SnPb3Ge4Si4 (Cm) was studied in r2SCAN, where its V/N equals 26.7 Å^3/atom.
Within PET-MAD-S 1.6+D3(BJ) (machine-learned potential), HfSnS₄ (P2/m) is found to have a V/N of 22.7 Å^3/atom.
Within r2SCAN, Mg₂SnGeO₆ (R3) is found to have a V/N of 10.4 Å^3/atom.
Within r2SCAN, Al₂TaNbO₈ (Cm) is found to have a V/N of 11.9 Å^3/atom.